acid dissociation equilibrium [Ce(C<sub>4</sub>H<sub>5</sub>O<sub>6</sub>)(H<sub>2</sub>O)<sub>6</sub>]³⁺ ⇌ [Ce(C<sub>4</sub>H<sub>4</sub>O<sub>6</sub>)(H<sub>2</sub>O)<sub>6</sub>]²⁺ + H⁺ in water, ligand, in any protonation state: L-tartrate by r2SCAN-D4/SMD//B3LYP-D4 with no outer waters and a literature proton hydration energy (remark: the same calculation in ωB97M-V/SMD missed its lab check; the method's mean absolute error on like measurements is 4.0 log units) => acid dissociation exponent at 25 °C -4.9
reaction [Pb(SO<sub>4</sub>)(H<sub>2</sub>O)<sub>3</sub>](aq) ⇌ [Pb(SO<sub>4</sub>)(OH)(H<sub>2</sub>O)]⁻(aq) + H<sub>2</sub>O + H⁺(aq), ligand, in any protonation state: sulfate by PBE0-D3(BJ)/SMD//B3LYP-D4 with no outer waters and a literature proton hydration energy (remark: the same calculation in ωB97M-V/SMD missed its lab check; the method's mean absolute error on like measurements is 4.1 log units) => acid dissociation exponent at 25 °C 9.6
equilibrium between [Cd(C<sub>2</sub>H<sub>7</sub>NO)(H<sub>2</sub>O)<sub>4</sub>]²⁺ + H<sub>2</sub>O and [Cd(C<sub>2</sub>H<sub>7</sub>NO)(OH)(H<sub>2</sub>O)<sub>4</sub>]⁺ + H⁺ in water, ligand, in any protonation state: ethanolamine by r2SCAN-D4/SMD//B3LYP-D4 with no outer waters and a literature proton hydration energy (remark: the same calculation in ωB97M-V/SMD missed its lab check; the method's mean absolute error on like measurements is 4.0 log units) => acid dissociation exponent at 25 °C 10.5
the aqueous equilibrium [Ce(C10H13N2O8)(H2O)2] ⇌ [Ce(C10H12N2O8)(H2O)2]⁻ + H⁺, ligand, in any protonation state: ethylenediaminetetraacetate by r2SCAN-D4/SMD//B3LYP-D4 with no outer waters and a literature proton hydration energy (remark: the same calculation in ωB97M-V/SMD missed its lab check; the method's mean absolute error on like measurements is 4.0 log units; Ce's f orbital was held fixed, which can move it by several kJ/mol) => acid dissociation exponent at 25 °C 1.6
the aqueous equilibrium [MoO2(C2HO4)2(H2O)] ⇌ [MoO2(C2H2O4)(C2O4)(OH)]⁻ + H⁺, ligand, in any protonation state: oxalate by ωB97M-V/SMD//B3LYP-D4 with 12 explicit outer waters (remark: this method missed its lab check; the method's mean absolute error on like measurements is 1.6 log units) => acid dissociation exponent at 25 °C -4.0, standard molar Gibbs energy of reaction at 25 °C -22.8 kJ/mol
the aqueous equilibrium [Ca(C2H4NO2)(H2O)5]⁺ + H2O ⇌ [Ca(C2H4NO2)(OH)(H2O)5] + H⁺, ligand, in any protonation state: glycinate by r2SCAN-D4/SMD//B3LYP-D4 with no outer waters and a literature proton hydration energy (remark: the same calculation in ωB97M-V/SMD missed its lab check; the method's mean absolute error on like measurements is 4.0 log units) => acid dissociation exponent at 25 °C 15.5
ionization of [Zr(C<sub>2</sub>H<sub>3</sub>O<sub>2</sub>)<sub>2</sub>(OH)<sub>2</sub>(H<sub>2</sub>O)] in water to its conjugate base [Zr(C<sub>2</sub>H<sub>3</sub>O<sub>2</sub>)<sub>2</sub>(OH)<sub>3</sub>]⁻ and H⁺, ligand, in any protonation state: acetate by r2SCAN-D4/SMD//B3LYP-D4 with no outer waters and a literature proton hydration energy (remark: the same calculation in ωB97M-V/SMD missed its lab check; the method's mean absolute error on like measurements is 4.0 log units) => acid dissociation exponent at 25 °C 5.8
aqueous-phase conversion of [Fe(C<sub>6</sub>H<sub>5</sub>O<sub>2</sub>)(H<sub>2</sub>O)<sub>4</sub>]⁺ to [Fe(C<sub>6</sub>H<sub>4</sub>O<sub>2</sub>)(H<sub>2</sub>O)<sub>4</sub>] with release of H⁺, ligand, in any protonation state: catecholate by LC-ωPBE-D3(BJ)/SMD//B3LYP-D4 with no outer waters and a literature proton hydration energy (remark: the same calculation in ωB97M-V/SMD missed its lab check; the method's mean absolute error on like measurements is 4.1 log units) => acid dissociation exponent at 25 °C 10.0
Ru(C<sub>3</sub>H<sub>2</sub>O<sub>4</sub>)(H<sub>2</sub>O)<sub>4</sub>(aq) + H<sub>2</sub>O = Ru(C<sub>3</sub>H<sub>2</sub>O<sub>4</sub>)(OH)(H<sub>2</sub>O)<sub>4</sub>⁻ + H⁺, ligand, in any protonation state: malonate by ωB97M-V/C-PCM//B3LYP-D4 with no outer waters and a literature proton hydration energy (remark: the same calculation in ωB97M-V/SMD missed its lab check) => acid dissociation exponent at 25 °C 14.9
ionization of [Fe(C<sub>2</sub>H<sub>6</sub>O<sub>7</sub>P<sub>2</sub>)(H<sub>2</sub>O)<sub>4</sub>] in water to its conjugate base [Fe(C<sub>2</sub>H<sub>5</sub>O<sub>7</sub>P<sub>2</sub>)(H<sub>2</sub>O)<sub>4</sub>]⁻ and H⁺, ligand, in any protonation state: 1-hydroxyethane-1,1-diphosphonate by LC-ωPBE-D3(BJ)/SMD//B3LYP-D4 with no outer waters and a literature proton hydration energy (remark: the same calculation in ωB97M-V/SMD missed its lab check; the method's mean absolute error on like measurements is 4.1 log units) => acid dissociation exponent at 25 °C 7.1
[La(C<sub>4</sub>H<sub>5</sub>O<sub>6</sub>)(H<sub>2</sub>O)<sub>8</sub>]²⁺ = [La(C<sub>4</sub>H<sub>4</sub>O<sub>6</sub>)(H<sub>2</sub>O)<sub>7</sub>]⁺ + H<sub>2</sub>O + H⁺ (aqueous), ligand, in any protonation state: L-tartrate by ωB97M-V/SMD//B3LYP-D4 with 12 explicit outer waters (remark: this method missed its lab check; the method's mean absolute error on like measurements is 1.6 log units) => acid dissociation exponent at 25 °C 2.0, standard molar Gibbs energy of reaction at 25 °C 11.4 kJ/mol
the aqueous equilibrium [Fe(C3H4N2)2(H2O)4]³⁺ ⇌ [Fe(C3H4N2)2(OH)(H2O)3]²⁺ + H⁺, ligand, in any protonation state: pyrazole by PBE0-D3(BJ)/SMD//B3LYP-D4 with no outer waters and a literature proton hydration energy (remark: the same calculation in ωB97M-V/SMD missed its lab check; the method's mean absolute error on like measurements is 4.1 log units) => acid dissociation exponent at 25 °C -4.2
ionization of [Au(C<sub>2</sub>H<sub>3</sub>O<sub>2</sub>)(H<sub>2</sub>O)] in water to its conjugate base [Au(C<sub>2</sub>H<sub>3</sub>O<sub>2</sub>)(OH)]⁻ and H⁺, ligand, in any protonation state: acetate by ωB97M-V/C-PCM//B3LYP-D4 with no outer waters and a literature proton hydration energy (remark: the same calculation in ωB97M-V/SMD missed its lab check) => acid dissociation exponent at 25 °C 3.9
ionization of [La(C<sub>6</sub>H<sub>5</sub>O<sub>7</sub>)(H<sub>2</sub>O)<sub>6</sub>] in water to its conjugate base [La(C<sub>6</sub>H<sub>5</sub>O<sub>7</sub>)(OH)(H<sub>2</sub>O)<sub>5</sub>]⁻ and H⁺, ligand, in any protonation state: citrate by r2SCAN-D4/SMD//B3LYP-D4 with 12 explicit outer waters (remark: the same calculation in ωB97M-V/SMD missed its lab check; the method's mean absolute error on like measurements is 2.6 log units) => acid dissociation exponent at 25 °C 10.3
reaction [Ca(SO<sub>4</sub>)(H<sub>2</sub>O)<sub>7</sub>](aq) ⇌ [Ca(SO<sub>4</sub>)(OH)(H<sub>2</sub>O)<sub>5</sub>]⁻(aq) + H<sub>2</sub>O + H⁺(aq), ligand, in any protonation state: sulfate by ωB97M-V/SMD//B3LYP-D4 with 12 explicit outer waters (remark: this method missed its lab check; the method's mean absolute error on like measurements is 1.6 log units) => acid dissociation exponent at 25 °C 13.8, standard molar Gibbs energy of reaction at 25 °C 78.8 kJ/mol
aqueous-phase conversion of [Cd(CH<sub>2</sub>N<sub>5</sub>)(H<sub>2</sub>O)<sub>5</sub>]⁺ to [Cd(CH<sub>2</sub>N<sub>5</sub>)(OH)(H<sub>2</sub>O)<sub>4</sub>] with release of H⁺, ligand, in any protonation state: 5-aminotetrazolate by ωB97M-V/SMD//B3LYP-D4 with 12 explicit outer waters plus a DLPNO-CCSD(T) correction found without them (remark: the same calculation in ωB97M-V/SMD missed its lab check; the method's mean absolute error on like measurements is 1.9 log units) => acid dissociation exponent at 25 °C 9.3